| formula | case | functional | remark | site spin magnetisation (Voronoi-cell integration) [electrons] |
|---|---|---|---|---|
| baddeleyite-type hafnium dioxide | hafnium-site silicon neighboring hafnium-site lanthanum, charge 0, spin 1/2, about C1 symmetry, nucleus: Hf with 7 O at 2.04 to 2.23 Å, 2.17 Å from the atom with the most spin | r2SCAN on HSE06 geometries | a lower, rearranged state exists | -0.005 |